Compound	Symmetry	System	Theory	Remark	Result
CoAl4	R-3m	-	LAK	-	calculated bandgap 0.00 eV
Ga2AsBi	I-42d	-	SOGGA	-	mean atomic volume 26.4 Å³/atom
Hf2WB2	P4/mbm	-	DFT-HSE06	-	calculated bandgap 0.00 eV
α-Li2O	-	uniaxial [001] strain of +0.5%	DD-RSH-CAM	-	calculated minimum direct band gap 9.147 eV
Ag2InBS4	I-4	+1% biaxial strain in the (001) plane	WC	-	calculated minimum direct band gap 1.224 eV
SrS2	I4/mcm	-	DFT-HSE06	-	calculated minimum direct band gap 2.970 eV
Al2BN2P	Imm2	-	SCAN	doubtful: it includes the strain energy of another functional's geometry	formation energy per atom -1.00 eV/atom
NaAlSe2	C2	-	MACE-MPA-0 (machine-learned potential)	-	K0 12 GPa